When an O atom (bonded to 3 In; to 3 In and 1 Ga without the defect; 2.87 Å from the defect) at an O vacancy holding one H (charge -1; as H on metal; the missing O was bonded to 1 In and 2 Ga; nearest metals Zn at 1.7 Å, In at 1.8 Å, In at 2.3 Å, In at 2.4 Å and Ga at 3.5 Å) in amorphous In-Ga-Zn oxide (In:Ga:Zn = 4:1:1) is calculated with r²SCAN (remark: such values missed their lab check; a learned potential made the glass; metals trap two of the electrons, and in HSE06 such forms are almost never as stable as charge +1; the sign means little, as η is near 1), the quadrupole coupling C_Q of ¹⁷O is 3.12 MHz and the field-gradient asymmetry η is 0.91. We ran HSE06 on r²SCAN geometries on an O atom (bonded to 2 In and 2 Zn; 2.93 Å from the defect) at an O vacancy (charge 0; the missing O was bonded to 3 In and 1 Zn; nearest metals Zn at 1.8 Å, In at 2.1 Å, In at 2.6 Å, In at 2.7 Å and Ga at 3.1 Å) in amorphous In-Ga-Zn-O (In:Ga:Zn = 4:2:3) (remark: such values missed their lab check; a learned potential made the glass; the sign means little, as η is near 1) and found that its quadrupole coupling C_Q of ¹⁷O is 1.38 MHz. We ran HSE06 on r²SCAN geometries on an O atom (bonded to 1 In and 2 Ga; 3.30 Å from the defect) at an O vacancy (charge 0; the missing O was bonded to 2 In and 1 Ga; nearest metals Ga at 1.6 Å, In at 1.8 Å, In at 2.4 Å, Ga at 3.3 Å and Zn at 3.4 Å) in a-InGaZnO$_{4}$ (cooling rate 3 K/ps) (remark: such values missed their lab check; a learned potential made the glass) and found that its quadrupole coupling C_Q of ¹⁷O is 6.21 MHz. We ran r²SCAN with semicore states on an O atom (bonded to 1 In and 2 Ga at 1.86 to 2.19 Å) (the lower in coupling of 2 such) in amorphous In-Ga-Zn-O (In:Ga:Zn = 2:1:1) (non-defective cell, melt-quench realization 6) (remark: such values missed their lab check; a learned potential made the glass) and found that its quadrupole coupling C_Q of ¹⁷O is 3.92 MHz. We ran LAK on r²SCAN geometries on an O atom (bonded to 4 In; 3.13 Å from the defect) at an O vacancy holding one H (charge +1; as H on metal; the missing O was bonded to 4 In; nearest metals In at 2.2 Å, In at 2.2 Å, In at 2.3 Å, In at 2.3 Å and In at 3.4 Å) in amorphous In-Ga-Zn-O (In:Ga:Zn = 10:1:1) (remark: such values missed their lab check; a learned potential made the glass) and found that its quadrupole coupling C_Q of ¹⁷O is -1.70 MHz. When an O atom (bonded to 4 Zn; 3.04 Å from the defect) at an O vacancy (charge 0; the missing O was bonded to 1 In, 2 Ga and 1 Zn; nearest metals Ga at 1.6 Å, Ga at 1.7 Å, Zn at 1.8 Å, In at 2.8 Å and Ga at 3.2 Å) in amorphous In-Ga-Zn-O (In:Ga:Zn = 1:3:6) is calculated with HSE06 on r²SCAN geometries (remark: such values missed their lab check; a learned potential made the glass), the quadrupole coupling C_Q of ¹⁷O is -1.29 MHz. We ran r²SCAN on an O atom (bonded to 2 In and 1 Ga; 2.89 Å from the defect) (the higher in coupling of 2 such) at an O vacancy holding one H (charge -1; as H on metal; the missing O was bonded to 1 In and 2 Ga; nearest metals Ga at 1.8 Å, In at 2.0 Å, Ga at 2.7 Å, Ga at 3.0 Å and Ga at 3.5 Å) in amorphous In-Ga mixed oxide with a molar In-to-Ga ratio of 3:1 (remark: such values missed their lab check; a learned potential made the glass; it may ionize in a larger cell; metals trap two of the electrons, and in HSE06 such forms are almost never as stable as charge +1; the sign means little, as η is near 1) and found that its quadrupole coupling C_Q of ¹⁷O is -4.62 MHz and its field-gradient asymmetry η is 0.95. We ran HSE06 on r²SCAN geometries on an O atom (bonded to 3 Ga; 2.86 Å from the defect) (the higher in coupling of 2 such) at interstitial H (charge +1; as a hydroxyl; nearest metals Ga at 2.4 Å, Ga at 2.6 Å, Ga at 2.6 Å, Ga at 2.8 Å and Ga at 3.4 Å) in amorphous Ga-Zn mixed oxide with a molar Ga-to-Zn ratio of 5:1 (remark: such values missed their lab check; a learned potential made the glass; includes a lasting rearrangement of the glass) and found that its quadrupole coupling C_Q of ¹⁷O is 6.43 MHz. We ran r²SCAN with semicore states on an O atom (bonded to 1 In, 1 Ga and 2 Zn at 1.95 to 2.16 Å) in amorphous In-Ga-Zn-O (In:Ga:Zn = 2:1:2) (non-defective cell, melt-quench realization 4) (remark: such values missed their lab check; a learned potential made the glass; the sign means little, as η is near 1) and found that its quadrupole coupling C_Q of ¹⁷O is 1.66 MHz. We ran r²SCAN on an O atom (bonded to 3 In at 2.08 to 2.18 Å) in amorphous In-Ga-Zn-O (In:Ga:Zn = 2:3:1) (non-defective cell, melt-quench realization 1) (remark: such values missed their lab check; a learned potential made the glass) and found that its quadrupole coupling C_Q of ¹⁷O is -4.41 MHz and its field-gradient asymmetry η is 0.76. When an O atom (bonded to 4 Zn; to 2 In and 3 Zn without the defect; 3.83 Å from the defect) at an O vacancy (charge 0; the missing O was bonded to 4 In; nearest metals In at 1.7 Å, In at 1.8 Å, In at 2.5 Å, Zn at 2.9 Å and In at 2.9 Å) in amorphous In-Zn mixed oxide with a molar In-to-Zn ratio of 1:2 is calculated with r²SCAN (remark: such values missed their lab check; a learned potential made the glass; includes a lasting rearrangement of the glass), the quadrupole coupling C_Q of ¹⁷O is 2.23 MHz and the field-gradient asymmetry η is 0.75. When an O atom (bonded to 1 In, 1 Ga and 1 Zn; 3.81 Å from the defect) at an O vacancy holding one H (charge +1; as H on metal; the missing O was bonded to 1 In and 2 Ga; nearest metals Ga at 1.8 Å, In at 1.9 Å, Ga at 2.2 Å, Ga at 3.6 Å and Ga at 3.7 Å) in amorphous In-Ga-Zn-O (In:Ga:Zn = 1:2:1) is calculated with LAK on r²SCAN geometries (remark: such values missed their lab check; a learned potential made the glass; includes a lasting rearrangement of the glass), the quadrupole coupling C_Q of ¹⁷O is 5.16 MHz. We ran HSE06 on r²SCAN geometries on an O atom (bonded to 1 Ga and 2 Zn; 3.66 Å from the defect) at an O vacancy (charge +2; the missing O was bonded to 1 In and 3 Zn; nearest metals Zn at 1.9 Å, Zn at 2.1 Å, In at 2.2 Å, Zn at 2.5 Å and Zn at 3.6 Å) in amorphous In-Ga-Zn-O (In:Ga:Zn = 1:1:4) (remark: such values missed their lab check; a learned potential made the glass; the sign means little, as η is near 1) and found that its quadrupole coupling C_Q of ¹⁷O is 4.99 MHz. We ran HSE06 on r²SCAN geometries on an O atom (bonded to 1 In, 1 Ga and 2 Zn; 3.00 Å from the defect) at an O vacancy holding two H (charge +2; as one H on metal and a hydroxyl; the missing O was bonded to 2 In and 1 Zn; nearest metals In at 2.0 Å, In at 2.1 Å, Zn at 2.3 Å, In at 3.2 Å and Zn at 3.3 Å) in amorphous In-Ga-Zn-O (In:Ga:Zn = 5:1:3) (remark: such values missed their lab check; a learned potential made the glass) and found that its quadrupole coupling C_Q of ¹⁷O is -1.92 MHz. When an O atom (bonded to 3 In; 3.55 Å from the defect) at interstitial H (charge +1; as a hydroxyl; nearest metals In at 2.7 Å, In at 2.7 Å, In at 2.8 Å, In at 3.1 Å and In at 3.3 Å) in amorphous In2O3 is calculated with HSE06 on r²SCAN geometries (remark: such values missed their lab check; a learned potential made the glass; includes a lasting rearrangement of the glass), the quadrupole coupling C_Q of ¹⁷O is 5.77 MHz.